DFT results

Pb3TiO5 (space group P21) by r2SCAN (remark: signs depend on the cell's orientation) => second-harmonic coefficient (d22) -6.94 pm/V, second-harmonic coefficient (d23) 4.25 pm/V, second-harmonic coefficient (d16) 2.86 pm/V, second-harmonic coefficient (d14) 1.04 pm/V